{"formula": "KIn5Te6", "sg": "P-3m1", "case": "spin-orbit: if heavy", "xc": "the Boltzmann equation for a metal (r2SCAN, scaled by Ziman's formula, with PBEsol's spin-orbit correction)", "r2SCAN Ziman electron-phonon resistivity at 77 K, SOC-corrected where applicable [uOhm cm]": 12.70}
{"formula": "Al4 Hf1 Mg1 Ti1 Zn1", "sg": "Pmm2", "case": "spin-orbit: if heavy", "xc": "the Boltzmann equation for a metal (r2SCAN, scaled by Ziman's formula, with PBEsol's spin-orbit correction)", "r2SCAN Ziman electron-phonon resistivity at 77 K, SOC-corrected where applicable [uOhm cm]": 1.08}
{"formula": "As1 Ge1 Lu1 Y1", "sg": "R3m", "case": "spin-orbit: if heavy", "xc": "the Boltzmann equation for a metal (r2SCAN, scaled by Ziman's formula, with PBEsol's spin-orbit correction)", "r2SCAN Ziman electron-phonon resistivity at 77 K, SOC-corrected where applicable [uOhm cm]": 6.39}
{"formula": "B2 Hf4 N3", "sg": "P-3m1", "case": "spin-orbit: if heavy", "xc": "the Boltzmann equation for a metal (r2SCAN, scaled by Ziman's formula, with PBEsol's spin-orbit correction)", "r2SCAN Ziman electron-phonon resistivity at 77 K, SOC-corrected where applicable [uOhm cm]": 3.18}
{"formula": "C3 Ti1 W2", "sg": "P6_3/mmc", "case": "spin-orbit: if heavy", "xc": "the Boltzmann equation for a metal (r2SCAN, scaled by Ziman's formula, with PBEsol's spin-orbit correction)", "r2SCAN Ziman electron-phonon resistivity at 77 K, SOC-corrected where applicable [uOhm cm]": 2.16}
{"formula": "1T-TiTe2", "sg": "P-3m1", "xc": "the Boltzmann equation for a metal (r2SCAN, scaled by Ziman's formula, with PBEsol's spin-orbit correction)", "r2SCAN Ziman electron-phonon resistivity at 77 K, SOC-corrected where applicable [uOhm cm]": 17.54}
{"formula": "Bi1 Pt3 Sn2", "sg": "Cmcm", "xc": "the Boltzmann equation for a metal (r2SCAN, scaled by Ziman's formula, with PBEsol's spin-orbit correction)", "r2SCAN Ziman electron-phonon resistivity at 77 K, SOC-corrected where applicable [uOhm cm]": 8.74}
{"formula": "Sc1 Te3", "sg": "Cmcm", "case": "spin-orbit: if heavy", "xc": "the Boltzmann equation for a metal (r2SCAN, scaled by Ziman's formula, with PBEsol's spin-orbit correction)", "r2SCAN Ziman electron-phonon resistivity at 77 K, SOC-corrected where applicable [uOhm cm]": 4.67}
{"formula": "tungsten diboride", "sg": "R-3m", "case": "spin-orbit: if heavy", "xc": "the Boltzmann equation for a metal (r2SCAN, scaled by Ziman's formula, with PBEsol's spin-orbit correction)", "r2SCAN Ziman electron-phonon resistivity at 77 K, SOC-corrected where applicable [uOhm cm]": 0.84}
{"formula": "Ti1 W7", "sg": "Im-3m", "xc": "the Boltzmann equation for a metal (r2SCAN, scaled by Ziman's formula, with PBEsol's spin-orbit correction)", "r2SCAN Ziman electron-phonon resistivity at 77 K, SOC-corrected where applicable [uOhm cm]": 0.85}
{"formula": "Pt2 Sb1 Te2", "sg": "P6_3/mmc", "case": "spin-orbit: if heavy", "xc": "the Boltzmann equation for a metal (r2SCAN, scaled by Ziman's formula, with PBEsol's spin-orbit correction)", "r2SCAN Ziman electron-phonon resistivity at 77 K, SOC-corrected where applicable [uOhm cm]": 8.37}
{"formula": "B2 Mo2 Ta5 W2", "sg": "Cmmm", "case": "spin-orbit: if heavy", "xc": "the Boltzmann equation for a metal (r2SCAN, scaled by Ziman's formula, with PBEsol's spin-orbit correction)", "r2SCAN Ziman electron-phonon resistivity at 77 K, SOC-corrected where applicable [uOhm cm]": 1.24}
{"formula": "purple plague (AuAl2)", "case": "spin-orbit: if heavy", "xc": "the Boltzmann equation for a metal (r2SCAN, scaled by Ziman's formula, with PBEsol's spin-orbit correction)", "r2SCAN Ziman electron-phonon resistivity at 77 K, SOC-corrected where applicable [uOhm cm]": 0.86}
{"formula": "N1 Ra2", "sg": "R-3m", "case": "spin-orbit: if heavy", "xc": "the Boltzmann equation for a metal (r2SCAN, scaled by Ziman's formula, with PBEsol's spin-orbit correction)", "r2SCAN Ziman electron-phonon resistivity at 77 K, SOC-corrected where applicable [uOhm cm]": 8.14}
{"formula": "Ag2 Au5 Pd5", "sg": "P-4m2", "case": "spin-orbit: if heavy", "xc": "the Boltzmann equation for a metal (r2SCAN, scaled by Ziman's formula, with PBEsol's spin-orbit correction)", "r2SCAN Ziman electron-phonon resistivity at 77 K, SOC-corrected where applicable [uOhm cm]": 0.74}
{"formula": "Hf3C2N", "sg": "I4/mmm", "case": "spin-orbit: if heavy", "xc": "the Boltzmann equation for a metal (r2SCAN, scaled by Ziman's formula, with PBEsol's spin-orbit correction)", "r2SCAN Ziman electron-phonon resistivity at 77 K, SOC-corrected where applicable [uOhm cm]": 1.28}
{"formula": "Be2 Ge2 Hf2 Ta1", "sg": "Immm", "case": "spin-orbit: if heavy", "xc": "the Boltzmann equation for a metal (r2SCAN, scaled by Ziman's formula, with PBEsol's spin-orbit correction)", "r2SCAN Ziman electron-phonon resistivity at 77 K, SOC-corrected where applicable [uOhm cm]": 2.81}
{"formula": "TaW2", "sg": "I4/mmm", "case": "spin-orbit: if heavy", "xc": "the Boltzmann equation for a metal (r2SCAN, scaled by Ziman's formula, with PBEsol's spin-orbit correction)", "r2SCAN Ziman electron-phonon resistivity at 77 K, SOC-corrected where applicable [uOhm cm]": 0.78}
{"formula": "Mo1 V1 W1", "sg": "P3m1", "case": "spin-orbit: if heavy", "xc": "the Boltzmann equation for a metal (r2SCAN, scaled by Ziman's formula, with PBEsol's spin-orbit correction)", "r2SCAN Ziman electron-phonon resistivity at 77 K, SOC-corrected where applicable [uOhm cm]": 0.54}
{"formula": "Hf1 Mg2 N2", "sg": "P6_3mc", "case": "spin-orbit: if heavy", "xc": "the Boltzmann equation for a metal (r2SCAN, scaled by Ziman's formula, with PBEsol's spin-orbit correction)", "r2SCAN Ziman electron-phonon resistivity at 77 K, SOC-corrected where applicable [uOhm cm]": 1.16}
{"formula": "Ta5NbRe4", "sg": "P4/mmm", "case": "spin-orbit: if heavy", "xc": "the Boltzmann equation for a metal (r2SCAN, scaled by Ziman's formula, with PBEsol's spin-orbit correction)", "r2SCAN Ziman electron-phonon resistivity at 77 K, SOC-corrected where applicable [uOhm cm]": 0.63}
{"formula": "Hf1 N4 Sc2 Ti1", "sg": "R-3m", "case": "spin-orbit: if heavy", "xc": "the Boltzmann equation for a metal (r2SCAN, scaled by Ziman's formula, with PBEsol's spin-orbit correction)", "r2SCAN Ziman electron-phonon resistivity at 77 K, SOC-corrected where applicable [uOhm cm]": 1.12}
{"formula": "As1 Sc2 Te1", "sg": "P6_3/mmc", "case": "spin-orbit: if heavy", "xc": "the Boltzmann equation for a metal (r2SCAN, scaled by Ziman's formula, with PBEsol's spin-orbit correction)", "r2SCAN Ziman electron-phonon resistivity at 77 K, SOC-corrected where applicable [uOhm cm]": 3.27}
{"formula": "B4 Ca1 Ta1", "sg": "P6/mmm", "xc": "the Boltzmann equation for a metal (r2SCAN, scaled by Ziman's formula, with PBEsol's spin-orbit correction)", "r2SCAN Ziman electron-phonon resistivity at 77 K, SOC-corrected where applicable [uOhm cm]": 1.18}